First-principles data

compound  symmetry  case  functional  ⁷⁵As NQCC [MHz]  atomic spin population (Voronoi partitioning) [electrons]  local p-channel spin population (PAW-sphere projection) [electrons]
zinc-blende GaAs  F-43m  vanadium (V, which isn't a vacancy) on Ga's site, charge 0, spin 1, about Td symmetry, nucleus: As with 4 Ga at 2.45 to 2.46 Å, 6.18 Å from the atom with the most spin, mean of 12 alike  HSE06  1.47  -0.003  -0.002